First-principles data

Within r²SCANh, Sr24MnNbW6N32 (space group P1) is found to have a net magnetic moment μ of 0.00 μB per atom.
Within r2SCAN, CuAl2VN4 (space group I-42m) is found to have a net magnetic moment μ of 0.00 μB per atom.
Within r2SCAN, trigonal Ga$_{2}$AlSe$_{3}$ (space group P-3c1, No. 165) is found to have a net magnetic moment μ of 0.00 μB per atom.
Within r2SCAN, cubic PaVSiO$_{7}$ (space group P2$_{1}$3, No. 198) is found to have a net magnetic moment μ of 0.00 μB per atom.